Calculated properties

According to HSE06//r2SCAN+rVV10, the reaction HF(g) → HF(surface, split or whole) on 0.9 HF/nm² adsorbed on hydroxylated monoclinic ZrO₂(001) with an initial bridging-OH coverage of 7.5 nm⁻² (1.07 nm² supercell) (remark: not checked against measurements) has an average reaction energy from zero to this coverage of -1.28 eV.

At the HSE06//r2SCAN+rVV10 level, the reaction H(surface) + HCl(g) → Cl(surface) + H2(g) on H-terminated 4H-SiC(0001̄) (one H per top C) with 9.2 H per nm² replaced by Cl (0.98 nm² supercell) (remark: r2SCAN+rVV10 missed its lab check on metals; a rebuilt layer, which a real surface needn't reach; on the hexagonally stacked one of this polytype's two terraces) shows an average reaction energy from zero to this coverage of 1.24 eV and a mean ΔE_rxn from 6.1 nm⁻² up to this coverage of 1.31 eV.

At the r2SCAN+rVV10 level, the reaction Br(g) → Br(surface) on Rh(100) slab, initially bare, with Br surface coverage of 13.9 atoms per square nanometre (1.15 nm² supercell) (remark: this method missed its lab check; a rebuilt layer, which a real surface needn't reach; its electronic state is in doubt) shows an average reaction energy from zero to this coverage of -2.67 eV.

At the HSE06//r2SCAN+rVV10 level, the reaction H(g) → H(surface) on initially bare GaN(10-10), after adsorbing 4.1 H per nm² (0.99 nm² cell) (remark: not checked against measurements) shows an average reaction energy from zero to this coverage of -3.28 eV.

At the HSE06//r2SCAN+rVV10 level, the reaction O(surface) + 2 HBr(g) → 2 Br(surface) + H2O(g) on hexagonal La₂O₃(0001) surface, bare to begin with, after 3.3 O per nm² were each replaced by 2 Br (1.20 nm² supercell) (remark: not checked against measurements; a rebuilt layer, which a real surface needn't reach) shows an average reaction energy from zero to this coverage of -3.04 eV and a mean ΔE_rxn from 1.7 nm⁻² up to this coverage of -3.40 eV.

At the r2SCAN+rVV10 level, the reaction HF(g) → HF(surface, split or whole) on initially clean SrO-terminated tetragonal SrTiO₃(001) slab with 7.4 HF per square nanometre adsorbed (1.21 nm² supercell) (remark: not checked against measurements; a rebuilt layer, which a real surface needn't reach) shows an average reaction energy from zero to this coverage of -1.90 eV and a mean ΔE_rxn from 5.0 nm⁻² up to this coverage of -1.65 eV.

At the RPBE//r2SCAN+rVV10 level, the reaction HF(g) → F(surface) + 1/2 H2(g) on F-passivated Si(111) slab, one F per top Si atom, with 6.9 F per square nanometre adsorbed on it (1.15 nm² supercell) (remark: r2SCAN+rVV10 missed its lab check on metals; a rebuilt layer, which a real surface needn't reach) shows an average reaction energy from zero to this coverage of -0.73 eV.

At the r2SCAN+rVV10 level, the reaction H2O(g) → O(surface) + H2(g) on initially clean GaAs(110) after adsorption of 17.7 O atoms per nm² (1.35 nm² supercell) (remark: this method missed its lab check on metals; a rebuilt layer, which a real surface needn't reach) shows an average reaction energy from zero to this coverage of -0.01 eV.

According to r2SCAN+rVV10, the reaction H(surface) + HBr(g) → Br(surface) + H2(g) on Ge(111), with one H on each top Ge atom, after replacing 7.2 H per nm² by Br (1.25 nm² cell) (remark: this method missed its lab check on metals) has an average reaction energy from zero to this coverage of -0.80 eV and a mean ΔE_rxn from 4.8 nm⁻² up to this coverage of -0.70 eV.

According to rev-vdW-DF2//r2SCAN+rVV10, the reaction H2S(g) → S(surface) + H2(g) on S-covered CoSi₂(111), Si-Co-Si trilayer terminated (0.9 S per nm², starting from the bare surface) (1.10 nm² supercell) (remark: not checked against measurements) has an average reaction energy from zero to this coverage of -1.12 eV.

According to RPBE//r2SCAN+rVV10, the reaction OH(surface) + HCl(g) → Cl(surface) + H2O(g) on hydroxyl-terminated anatase-phase TiO₂(001) carrying 4.7 singly coordinated OH groups per nm², after 4.7 OH groups per nm² were each replaced by one Cl (1.28 nm² supercell) (remark: not checked against measurements) has an average reaction energy from zero to this coverage of 0.10 eV and a mean ΔE_rxn from 3.1 nm⁻² up to this coverage of 0.30 eV.

According to RPBE//r2SCAN+rVV10, the reaction HBr(g) → Br(surface) + 1/2 H2(g) on initially clean InP(110) after adsorption of 1.4 Br atoms per nm² (1.47 nm² supercell) (remark: r2SCAN+rVV10 missed its lab check on metals) has an average reaction energy from zero to this coverage of -0.56 eV.